compound & system & functional & remark & result \\
\hline
an isolated pair of neutral He and Ca atoms & lowest electronic state found, relative to the separate atoms & scalar-relativistic CCSD(T) & not checked against measurements & interaction energy ΔE$_{int}$ at 0.25 Å 682.6 eV; interaction energy ΔE$_{int}$ at 0.3 Å 473.7 eV; interaction energy ΔE$_{int}$ at 0.35 Å 336.0 eV; interaction energy ΔE$_{int}$ at 0.4 Å 243.0 eV; interaction energy ΔE$_{int}$ at 0.45 Å 179.2 eV; interaction energy ΔE$_{int}$ at 0.5 Å 135.0 eV \\
Ca–Hg pair (neutral atoms, isolated) & lowest state found, referenced to the free atoms & scalar-relativistic ωB97M-V & not checked against measurements & interaction energy ΔE$_{int}$ at 0.3 Å 9123.7 eV; interaction energy ΔE$_{int}$ at 0.35 Å 6135.6 eV; interaction energy ΔE$_{int}$ at 0.4 Å 4234.4 eV; interaction energy ΔE$_{int}$ at 0.45 Å 2997.4 eV; interaction energy ΔE$_{int}$ at 0.5 Å 2180.6 eV; interaction energy ΔE$_{int}$ at 0.6 Å 1233.3 eV \\
B–Al pair (neutral atoms, isolated) & lowest state found, referenced to the free atoms & scalar-relativistic MP2 & not checked against measurements & interaction energy ΔE$_{int}$ at 0.3 Å 747.4 eV; interaction energy ΔE$_{int}$ at 0.35 Å 532.9 eV; interaction energy ΔE$_{int}$ at 0.4 Å 384.9 eV; interaction energy ΔE$_{int}$ at 0.45 Å 281.9 eV; interaction energy ΔE$_{int}$ at 0.5 Å 209.6 eV; interaction energy ΔE$_{int}$ at 0.6 Å 121.8 eV \\
Ne–Rb pair (neutral atoms, isolated) & lowest state found, referenced to the free atoms & scalar-relativistic MP2 & not checked against measurements & interaction energy ΔE$_{int}$ at 0.2 Å 7142.7 eV; interaction energy ΔE$_{int}$ at 0.25 Å 4512.3 eV; interaction energy ΔE$_{int}$ at 0.3 Å 2963.7 eV; interaction energy ΔE$_{int}$ at 0.35 Å 2019.1 eV; interaction energy ΔE$_{int}$ at 0.4 Å 1425.7 eV; interaction energy ΔE$_{int}$ at 0.45 Å 1041.5 eV \\
V–Mn pair (neutral atoms, isolated) & lowest state found, referenced to the free atoms & scalar-relativistic MP2 & not checked against measurements; far from CCSD(T), as second order isn't enough & interaction energy ΔE$_{int}$ at 1 Å 41.06 eV; interaction energy ΔE$_{int}$ at 1.1 Å 16.71 eV \\
K–Te pair (neutral atoms, isolated) & lowest state found, referenced to the free atoms & scalar-relativistic Hartree-Fock & not checked against measurements & interaction energy ΔE$_{int}$ at 2 Å 5.840 eV; interaction energy ΔE$_{int}$ at 2.2 Å 2.535 eV; interaction energy ΔE$_{int}$ at 2.4 Å 0.673 eV; interaction energy ΔE$_{int}$ at 2.6 Å -0.330 eV \\
B–Se pair (neutral atoms, isolated) & lowest state found, referenced to the free atoms & scalar-relativistic Hartree-Fock & not checked against measurements & interaction energy ΔE$_{int}$ at 0.35 Å 1022.3 eV; interaction energy ΔE$_{int}$ at 0.4 Å 731.0 eV; interaction energy ΔE$_{int}$ at 0.45 Å 525.2 eV; interaction energy ΔE$_{int}$ at 0.5 Å 383.8 eV; interaction energy ΔE$_{int}$ at 0.6 Å 217.5 eV; interaction energy ΔE$_{int}$ at 0.7 Å 132.5 eV \\
As–Sn pair (neutral atoms, isolated) & lowest state found, referenced to the free atoms & scalar-relativistic PBE0 & not checked against measurements & interaction energy ΔE$_{int}$ at 0.7 Å 799.5 eV; interaction energy ΔE$_{int}$ at 0.8 Å 489.7 eV; interaction energy ΔE$_{int}$ at 0.9 Å 298.5 eV; interaction energy ΔE$_{int}$ at 1 Å 183.5 eV; interaction energy ΔE$_{int}$ at 1.1 Å 115.1 eV; interaction energy ΔE$_{int}$ at 1.2 Å 73.45 eV \\
an isolated pair of neutral Mg and Ge atoms & lowest electronic state found, relative to the separate atoms & scalar-relativistic ωB97M-V & not checked against measurements & interaction energy ΔE$_{int}$ at 1.8 Å 3.111 eV; interaction energy ΔE$_{int}$ at 2 Å 0.877 eV; interaction energy ΔE$_{int}$ at 2.2 Å -0.200 eV; interaction energy ΔE$_{int}$ at 2.4 Å -0.640 eV \\
Y–La pair (neutral atoms, isolated) & lowest state found, referenced to the free atoms & scalar-relativistic Hartree-Fock & not checked against measurements & interaction energy ΔE$_{int}$ at 0.8 Å 636.9 eV; interaction energy ΔE$_{int}$ at 0.9 Å 413.2 eV; interaction energy ΔE$_{int}$ at 1 Å 279.2 eV; interaction energy ΔE$_{int}$ at 1.1 Å 191.9 eV; interaction energy ΔE$_{int}$ at 1.2 Å 132.2 eV; interaction energy ΔE$_{int}$ at 1.3 Å 91.46 eV \\
Ar–As pair (neutral atoms, isolated) & lowest state found, referenced to the free atoms & scalar-relativistic MP2 & not checked against measurements & interaction energy ΔE$_{int}$ at 2.6 Å 0.791 eV; interaction energy ΔE$_{int}$ at 2.8 Å 0.413 eV; interaction energy ΔE$_{int}$ at 3 Å 0.205 eV; interaction energy ΔE$_{int}$ at 3.25 Å 0.073 eV; interaction energy ΔE$_{int}$ at 3.5 Å 0.017 eV \\
an isolated pair of neutral Sb and Hf atoms & lowest electronic state found, relative to the separate atoms & scalar-relativistic PBE0 & not checked against measurements; lacks spin-orbit coupling, which matters here & interaction energy ΔE$_{int}$ at 1.1 Å 183.6 eV; interaction energy ΔE$_{int}$ at 1.2 Å 121.1 eV; interaction energy ΔE$_{int}$ at 1.3 Å 80.29 eV; interaction energy ΔE$_{int}$ at 1.4 Å 53.53 eV; interaction energy ΔE$_{int}$ at 1.5 Å 35.59 eV; interaction energy ΔE$_{int}$ at 1.6 Å 23.49 eV \\
F–Br pair (neutral atoms, isolated) & lowest state found, referenced to the free atoms & scalar-relativistic ωB97M-V & not checked against measurements & interaction energy ΔE$_{int}$ at 0.45 Å 878.9 eV; interaction energy ΔE$_{int}$ at 0.5 Å 650.8 eV; interaction energy ΔE$_{int}$ at 0.6 Å 378.0 eV; interaction energy ΔE$_{int}$ at 0.7 Å 223.9 eV; interaction energy ΔE$_{int}$ at 0.8 Å 129.6 eV; interaction energy ΔE$_{int}$ at 0.9 Å 73.55 eV \\
I–Tl pair (neutral atoms, isolated) & lowest state found, referenced to the free atoms & scalar-relativistic MP2 & not checked against measurements & interaction energy ΔE$_{int}$ at 0.45 Å 6414.5 eV; interaction energy ΔE$_{int}$ at 0.5 Å 4669.5 eV; interaction energy ΔE$_{int}$ at 0.6 Å 2634.9 eV; interaction energy ΔE$_{int}$ at 0.7 Å 1536.1 eV; interaction energy ΔE$_{int}$ at 0.8 Å 938.0 eV; interaction energy ΔE$_{int}$ at 0.9 Å 592.9 eV \\
Mg–Lu pair (neutral atoms, isolated) & lowest state found, referenced to the free atoms & scalar-relativistic MP2 & not checked against measurements & interaction energy ΔE$_{int}$ at 0.25 Å 8130.2 eV; interaction energy ΔE$_{int}$ at 0.3 Å 5179.6 eV; interaction energy ΔE$_{int}$ at 0.35 Å 3427.1 eV; interaction energy ΔE$_{int}$ at 0.4 Å 2366.0 eV; interaction energy ΔE$_{int}$ at 0.45 Å 1687.5 eV; interaction energy ΔE$_{int}$ at 0.5 Å 1226.6 eV \\
an isolated pair of neutral O and Ir atoms & lowest electronic state found, relative to the separate atoms & scalar-relativistic LDA & not checked against measurements; lacks spin-orbit coupling, which matters here & interaction energy ΔE$_{int}$ at 0.8 Å 147.2 eV; interaction energy ΔE$_{int}$ at 0.9 Å 81.30 eV; interaction energy ΔE$_{int}$ at 1 Å 43.53 eV; interaction energy ΔE$_{int}$ at 1.1 Å 21.12 eV; interaction energy ΔE$_{int}$ at 1.2 Å 7.717 eV; interaction energy ΔE$_{int}$ at 1.3 Å -0.091 eV \\
an isolated pair of neutral Hf and Ir atoms & lowest electronic state found, relative to the separate atoms & scalar-relativistic r²SCAN & not checked against measurements & interaction energy ΔE$_{int}$ at 0.45 Å 7333.1 eV; interaction energy ΔE$_{int}$ at 0.5 Å 5154.0 eV; interaction energy ΔE$_{int}$ at 0.6 Å 2602.8 eV; interaction energy ΔE$_{int}$ at 0.7 Å 1405.5 eV; interaction energy ΔE$_{int}$ at 0.8 Å 793.3 eV; interaction energy ΔE$_{int}$ at 0.9 Å 458.9 eV \\
Si–Pd pair (neutral atoms, isolated) & lowest state found, referenced to the free atoms & scalar-relativistic r²SCAN & not checked against measurements & interaction energy ΔE$_{int}$ at 1.8 Å -2.271 eV; interaction energy ΔE$_{int}$ at 2 Å -3.418 eV \\
an isolated pair of neutral Ar and V atoms & lowest electronic state found, relative to the separate atoms & scalar-relativistic r²SCAN & not checked against measurements; r2SCAN's free V atom has a configuration that isn't the lowest in CCSD(T) & interaction energy ΔE$_{int}$ at 0.8 Å 189.4 eV; interaction energy ΔE$_{int}$ at 0.9 Å 117.8 eV; interaction energy ΔE$_{int}$ at 1 Å 78.55 eV; interaction energy ΔE$_{int}$ at 1.1 Å 53.81 eV; interaction energy ΔE$_{int}$ at 1.2 Å 36.89 eV; interaction energy ΔE$_{int}$ at 1.3 Å 25.40 eV \\
He–Mg pair (neutral atoms, isolated) & lowest state found, referenced to the free atoms & scalar-relativistic PBE0 & not checked against measurements & interaction energy ΔE$_{int}$ at 0.6 Å 63.48 eV; interaction energy ΔE$_{int}$ at 0.7 Å 40.54 eV; interaction energy ΔE$_{int}$ at 0.8 Å 25.88 eV; interaction energy ΔE$_{int}$ at 0.9 Å 16.68 eV; interaction energy ΔE$_{int}$ at 1 Å 10.93 eV; interaction energy ΔE$_{int}$ at 1.1 Å 7.326 eV \\
an isolated pair of neutral He and Be atoms & lowest electronic state found, relative to the separate atoms & scalar-relativistic LDA & not checked against measurements & interaction energy ΔE$_{int}$ at 2 Å 0.383 eV; interaction energy ΔE$_{int}$ at 2.2 Å 0.219 eV; interaction energy ΔE$_{int}$ at 2.4 Å 0.116 eV; interaction energy ΔE$_{int}$ at 2.6 Å 0.055 eV; interaction energy ΔE$_{int}$ at 2.8 Å 0.021 eV; interaction energy ΔE$_{int}$ at 3 Å 0.003 eV \\
Si–Cd pair (neutral atoms, isolated) & lowest state found, referenced to the free atoms & scalar-relativistic LDA & not checked against measurements & interaction energy ΔE$_{int}$ at 1.1 Å 66.07 eV; interaction energy ΔE$_{int}$ at 1.2 Å 42.47 eV; interaction energy ΔE$_{int}$ at 1.3 Å 27.68 eV; interaction energy ΔE$_{int}$ at 1.4 Å 18.09 eV; interaction energy ΔE$_{int}$ at 1.5 Å 11.69 eV; interaction energy ΔE$_{int}$ at 1.6 Å 7.333 eV \\
Ti–As pair (neutral atoms, isolated) & lowest state found, referenced to the free atoms & scalar-relativistic MP2 & not checked against measurements & interaction energy ΔE$_{int}$ at 0.6 Å 686.4 eV; interaction energy ΔE$_{int}$ at 0.7 Å 414.3 eV; interaction energy ΔE$_{int}$ at 0.8 Å 263.2 eV; interaction energy ΔE$_{int}$ at 0.9 Å 168.6 eV; interaction energy ΔE$_{int}$ at 1 Å 107.6 eV; interaction energy ΔE$_{int}$ at 1.1 Å 68.42 eV \\
an isolated pair of neutral He and Sc atoms & lowest electronic state found, relative to the separate atoms & scalar-relativistic LDA & not checked against measurements & interaction energy ΔE$_{int}$ at 0.05 Å 8560.3 eV; interaction energy ΔE$_{int}$ at 0.07 Å 5456.0 eV; interaction energy ΔE$_{int}$ at 0.1 Å 3250.1 eV; interaction energy ΔE$_{int}$ at 0.125 Å 2300.5 eV; interaction energy ΔE$_{int}$ at 0.15 Å 1715.1 eV; interaction energy ΔE$_{int}$ at 0.2 Å 1054.5 eV \\